Simulation summary

Crystal & Space group & Case & experiment & Method & Result \\
\hline
Pd$_{14}$Y$_{5}$ & #83 & - & - & r²SCAN & density 9.46 g/cm³; energy above competing phases 46 meV/atom; cohesive energy 4.94 eV/atom; states at Fermi level 0.28 per eV per atom \\
BiNaKS$_{2}$ & #2 & - & - & r²SCAN+rVV10 & density 3.89 g/cm³; energy above competing phases 97 meV/atom; cohesive energy 3.08 eV/atom \\
TiBe$_{5}$N$_{4}$ & #194 & - & - & r²SCAN & density 3.45 g/cm³; energy above competing phases 152 meV/atom; cohesive energy 5.44 eV/atom \\
Ta$_{5}$CN$_{4}$ & #187 & - & - & r²SCAN & density 14.82 g/cm³; energy above competing phases 88 meV/atom; cohesive energy 7.79 eV/atom; states at Fermi level 0.23 per eV per atom \\
PbBiO2(IO3) & Aem2 & - & - & r²SCAN+rVV10 & density 7.11 g/cm³; energy above competing phases 129 meV/atom; cohesive energy 3.52 eV/atom \\
Ti$_{4}$MgC$_{3}$N$_{2}$ & #166 & - & - & GGA-PBEsol & density 4.73 g/cm³; energy above competing phases 48 meV/atom; states at Fermi level 0.12 per eV per atom \\
WCuNdKO$_{6}$ & #11 & - & - & HSE & density 6.53 g/cm³; energy above competing phases 48 meV/atom \\
Ho$_{4}$Si$_{3}$B$_{8}$ & #4 & no spin & - & r²SCAN & density 6.96 g/cm³; states at Fermi level 0.237 per eV per atom \\
Pd$_{4}$Ir$_{31}$Ta$_{5}$ & #187 & - & - & r²SCAN & density 20.74 g/cm³; energy above competing phases 51 meV/atom; cohesive energy 7.25 eV/atom; states at Fermi level 0.76 per eV per atom \\
SrTeSe$_{3}$ & #62 & - & - & r²SCAN+rVV10 & density 5.57 g/cm³; energy above competing phases 23 meV/atom; cohesive energy 3.48 eV/atom \\
Ru$_{15}$Ti$_{9}$Ge$_{8}$ & #216 & - & - & r²SCAN & density 9.45 g/cm³; energy above competing phases 43 meV/atom; cohesive energy 5.96 eV/atom; states at Fermi level 0.21 per eV per atom \\
Sc$_{5}$Lu$_{5}$CaSiO$_{18}$ & #7 & - & - & r²SCAN0 & density 6.45 g/cm³ \\
K2HgSiO4 & I-4 & - & - & r²SCAN & density 4.85 g/cm³; energy above competing phases 36 meV/atom; cohesive energy 4.22 eV/atom \\
chalcopyrite MgSiP2 & I-42d & - & density 2.3 g/cm³ (chalcopyrite, 298 K, X-ray) & r²SCAN & density 2.28 g/cm³; energy above competing phases -76 meV/atom; cohesive energy 3.82 eV/atom \\
NiGeO$_{2}$ & #1 & - & - & r²SCAN+U & density 5.40 g/cm³ \\
AuInTe2 & I-42d & - & - & r²SCAN+rVV10 & density 7.18 g/cm³; energy above competing phases 41 meV/atom; cohesive energy 3.11 eV/atom; states at Fermi level 0.00 per eV per atom \\